Simulation summary

DFT-PBEsol predicts that Al6N5P (Cm, #8) has a density ρ of 3.082 g/cm^3, a mean nearest-neighbor separation of 1.933 angstrom, a cell length a of 11.83 angstrom, a b of 3.237 angstrom, a c-axis length of 7.676 angstrom and a conventional-cell β of 105.4 deg.
DFT-r2SCAN predicts that Cu3SbS4 (I-43m, #217) has a density ρ of 5.096 g/cm^3, a mean nearest-neighbor separation of 2.477 angstrom, a cell length a of 6.597 angstrom and an average nearest-neighbor distance at the 4-coordinate Cu site of 2.726 angstrom. In experiments on Cu3SbS4 (famatinite, I-42m), the density is 4.58 g/cm³.
DFT-PBE predicts that RbCuGaN2 (P-4m2, #115) has a density ρ of 4.571 g/cm^3, a mean nearest-neighbor separation of 2.240 angstrom, a cell length a of 3.746 angstrom, a c-axis length of 6.390 angstrom and an average nearest-neighbor distance at the 4-coordinate Ga site of 2.044 angstrom.
rev-vdW-DF2 gives PtPbCSn (P3m1, #156) a density ρ of 10.43 g/cm^3, a mean nearest-neighbor separation of 2.374 angstrom, a cell length a of 3.654 angstrom, a c-axis length of 14.68 angstrom and an avg. 1NN shell distance (Pt site) of 2.658 angstrom.
DFT-r2SCAN gives BaTi2SnO6 (P4/mmm) a density ρ of 5.989 g/cm^3, a mean nearest-neighbor separation of 2.133 angstrom, a cell length a of 3.962 angstrom, a c-axis length of 7.907 angstrom and an average nearest-neighbor distance at the 12-coordinate Ba site of 2.821 angstrom.
DFT-PBE predicts that inverse spinel Mg2SnO4 (Imma) has a density ρ of 4.598 g/cm^3, a mean nearest-neighbor separation of 2.039 angstrom, a cell length a of 6.115 angstrom, a b of 6.290 angstrom, a c-axis length of 8.689 angstrom and an average nearest-neighbor distance at the 6-coordinate Sn site of 2.105 angstrom. As measured, Mg2SnO4 (Fd-3m) has a density of 4.74 g/cm³.
DFT-PBE gives HfSi5N8 (I-4) a density ρ of 4.775 g/cm^3, a mean nearest-neighbor separation of 1.768 angstrom, a cell length a of 6.712 angstrom, a c-axis length of 6.654 angstrom and an average nearest-neighbor distance at the 4-coordinate Hf site of 2.001 angstrom.
DFT-PBEsol predicts that LiSbS2 (I41/amd, #141) has a density ρ of 4.078 g/cm^3, a mean nearest-neighbor separation of 2.689 angstrom, a cell length a of 5.377 angstrom, a c-axis length of 10.86 angstrom and a minimum distance from Li to any other atom of 2.689 angstrom.